{"compound": "ZrS", "space_group": "P4/nmm", "system": "Hf atom occupying a Zr lattice site, 1 of 16 replaced", "method": "DFT-r2SCAN", "ΔE_sub [eV]": 0.5}
{"compound": "NdRu2CP", "space_group": "Cmcm", "method": "PET-OMat-S (machine-learned potential)", "bulk modulus B_0 [GPa]": 180}